cubic Na₃SbS₄(001), 10.7 Å film
functional: DFT (LDA)
electron affinity χ: 4.4 eV

vacancy-ordered double perovskite Cs2SnBr6 [Fm-3m], (111) surface, 6.2 Å film
functional: DFT (r2SCAN)
electron affinity χ: 4.3 eV

SnGeSi(100) [#46], 4.1 Å film, hydrogen-capped
functional: RPBE
electron affinity χ: 3.0 eV

Nb4SiTe4 [Pbam], sheet, 1 layer
functional: optB88-vdW
electron affinity χ: 4.9 eV